DFT results

| Formula | System | Theory | Remark | F 1s binding energy (referenced to the vacuum level of the adsorbate-free surface, calibrated to one measured line) [eV] |
|---|---|---|---|---|
| Al2O3 (amorphous, 7.2 surface F per nm²) | surface F atom (bonded to Al; accepting an H bond from F; 0.4 Å above the adsorbate-free surface's top heavy atom) beside intact adsorbed HF, adsorption density 0.90 nm⁻² | r²SCAN ΔSCF on r²SCAN+rVV10 geometries | its lab check passed, but had no case like this; one small patch, and a learned potential made the glass; the surface is metastable, as it has a lower form; at best metastable, as a reacted form is lower; a bond of the surface opens | 692.64 |
| fluorinated monoclinic HfO2(-111) surface (18.3 F/nm²) | surface F atom (bonded to 2 Hf; 0.4 Å below the adsorbate-free surface's top heavy atom; one of 2 alike) beside intact adsorbed aniline, adsorption density 0.76 nm⁻² | HSE06 ΔSCF on r²SCAN+rVV10 geometries | its lab check passed, but had no case like this; the surface is metastable, as it has a lower form; a bond of the surface opens | 692.16 |
| dehydrated a-SiO2 (strained, exposed Si sites, 1.4 free OH nm⁻²) | F atom (in C4F6; bonded to C; F-C 1.31 Å; one of 2 alike) of reacted hexafluorobutadiene (inserted into a surface Si-O bond), adsorption density 0.69 nm⁻² | HSE06 ΔSCF on r²SCAN+rVV10 geometries | its lab check passed, but had no case like this; one small patch, and a learned potential made the glass; the surface is metastable, as it has a lower form; other products may be lower | 694.21 |